Computed values

1. RuO4(ads) on RuAl(110) with Al/Ru termination: r2SCAN+rVV10//rev-vdW-DF2 (remark: the same calculation in rev-vdW-DF2 missed its lab check on binding energies; the slab's lower magnetic state isn't used) harmonic ΔG_ads at 200 °C, 10 Pa -5.73 eV, harmonic ΔG_ads at 300 °C, 10 Pa -5.45 eV, harmonic ΔG_ads at 400 °C, 10 Pa -5.18 eV
2. CO2 adsorbed on the Al-terminated NiAl(100) surface: optB88-vdW//rev-vdW-DF2 (remark: the same calculation in rev-vdW-DF2 missed its lab check on binding energies) harmonic ΔG_ads at 200 °C, 10 Pa -1.02 eV, harmonic ΔG_ads at 300 °C, 10 Pa -0.77 eV, harmonic ΔG_ads at 400 °C, 10 Pa -0.52 eV
3. AlCl2F adsorbed on Al-terminated D023-ZrAl3(110): optB88-vdW//rev-vdW-DF2 (remark: the same calculation in rev-vdW-DF2 missed its lab check on binding energies) harmonic ΔG_ads at 200 °C, 10 Pa -0.99 eV, harmonic ΔG_ads at 300 °C, 10 Pa -0.73 eV, harmonic ΔG_ads at 400 °C, 10 Pa -0.47 eV
4. CH2NCCH adsorbed on Al/Cu-terminated θ-CuAl2(101): rev-vdW-DF2 (remark: this method missed its lab check on binding energies) harmonic ΔG_ads at 200 °C, 10 Pa -1.17 eV, harmonic ΔG_ads at 300 °C, 10 Pa -0.88 eV, harmonic ΔG_ads at 400 °C, 10 Pa -0.59 eV
5. Al-terminated Ni2Al3(10-11) slab with adsorbed cyclo[CH2CH2CH2CHCH]: optB88-vdW//rev-vdW-DF2 (remark: the same calculation in rev-vdW-DF2 missed its lab check on binding energies) harmonic ΔG_ads at 200 °C, 10 Pa -0.39 eV, harmonic ΔG_ads at 300 °C, 10 Pa -0.12 eV, harmonic ΔG_ads at 400 °C, 10 Pa 0.15 eV